1. K2ThSeS2 in C2/m, Se vacancy (V_Se): r²SCAN+rVV10 with HSE06 band edges (remark: further charges may be stable) unpaired-electron count n_unp at a net charge of +2 0.00, unpaired-electron count n_unp at a net charge of +1 1, unpaired-electron count n_unp at a net charge of 0 0.00